* Al₂SiTe (space group I4̄2d, No. 122): DFT-PBEsol (remark: doubtful) static k value 14